r2SCAN, static, by perturbation theory run on trigonal Ga2PSe (P3m1, #156) finished: powder-averaged static d = 72.00 pm/V, largest static d for like polarisations = 145.09 pm/V
r2SCAN, static, by perturbation theory run on LiCdBSe3 (Cc) finished: powder-averaged static d = 20.71 pm/V, largest static d for like polarisations = 38.08 pm/V
r2SCAN, static, by perturbation theory run on tetragonal KNaCuAsS4 (I-4, #82) finished: powder-averaged static d = 64.80 pm/V, largest static d for like polarisations = 88.53 pm/V
r2SCAN, static, by perturbation theory run on tetragonal Zn2TeS (I-42d, #122) finished: powder-averaged static d = 21.88 pm/V, largest static d for like polarisations = 29.89 pm/V